V2RhC (P63/mmc)
functional: r2SCAN meta-GGA
D(E_F): 0.77 per eV per atom

monoclinic Ca₂Au₂In₃Al (Cm)
functional: r2SCAN meta-GGA
D(E_F): 0.28 per eV per atom